DFT results

According to PBE, GaAl₅In₂N₂As₆ (space group Cm) has a mass density of 4.461 g/cm3, a mean nearest-neighbour (NN) spacing of 2.225 angstrom, a lattice parameter along the a axis of 11.00 angstrom, a lattice parameter b of 7.916 angstrom, a c-axis length of 7.798 angstrom and a conventional unit-cell parameter β of 90.08 degrees.
According to PBEsol, PbHfSr₂O₆ (space group P4/mmm) has a mass density of 7.592 g/cm3, a mean nearest-neighbour (NN) spacing of 2.227 angstrom, a lattice parameter along the a axis of 5.872 angstrom, a c-axis length of 4.167 angstrom and an average distance d_avg from Sr to the 12 nearest atoms of 2.940 angstrom.